First-principles data

Compound & Symmetry & Method & Remark & top zone-centre optical mode [cm^-1] \\
\hline
tetragonal In2Fe5Cr & I4/mmm & r2SCAN meta-GGA & doubtful; without LO-TO splitting & 253 \\